gas-phase proton-transfer reaction Ti(NH<sub>2</sub>)<sub>2</sub>Cl<sub>2</sub> + NH<sub>3</sub> → Ti(NH<sub>2</sub>)<sub>3</sub>Cl + HCl
functional: PBE0-D3(BJ)//ωB97X-D3(BJ)
remark: the same calculation in ωB97M-V missed its lab check on transition metals' reaction enthalpies
reaction enthalpy at 298 K: 81.0 kJ/mol

gas-phase reaction cyclo[C(CHCHO)CHCHCHCH] → cyclo[C(CHCO)CHCHCHCH] + H
functional: r²SCAN+rVV10//PBE0-D3(BJ)
reaction enthalpy at 298 K: 283.5 kJ/mol

gas-phase protonolysis WOCl<sub>4</sub> + HN(CH<sub>3</sub>)<sub>2</sub> → WO(N(CH<sub>3</sub>)<sub>2</sub>)Cl<sub>3</sub> + HCl
functional: CCSD(T)//ωB97X-D3(BJ)
remark: the same calculation in ωB97M-V missed its lab check on transition metals' reaction enthalpies
reaction enthalpy at 298 K: -43.9 kJ/mol

reaction SiCl<sub>2</sub>(CH<sub>3</sub>)(N(CH<sub>3</sub>)<sub>2</sub>) + HCl → SiCl<sub>3</sub>N(CH<sub>3</sub>)<sub>2</sub> + CH<sub>4</sub> in the gas phase
functional: PBE0-D3(BJ)//ωB97X-D3(BJ)
reaction enthalpy at 298 K: -81.0 kJ/mol